First-principles data

substrate-free brookite-type TiO2 film ((001) orientation, 4 cation layers), indices defined for lattice constants 9.2, 5.4, 5.1 Å, nothing adsorbed by one-shot HSE06 on r²SCAN+rVV10 orbitals and geometries (remark: not checked against measurements; these methods wrongly put other TiO2 phases below rutile) => formation energy from the bulk rutile polymorph (P42/mnm) 366.3 meV per cation, total energy of the uncleaved crystal relative to that of bulk rutile (space group P42/mnm) -42.7 meV per cation